Calculations on VO(OiPr)3 adsorbed on hydroxylated α-Al2O3(0001), with 15.3 bridging OH per nm² (coverage 0.73 per nm², intact) with r2SCAN+rVV10 yield a shortest adsorbate–surface V–O distance of 2.77 Å, a shortest O-H···O hydrogen bond length, from surface H to acceptor O of 1.91 Å, a largest change in V-O bond length on adsorption of 0.032 Å and a largest change in C-O bond length on adsorption of 0.014 Å.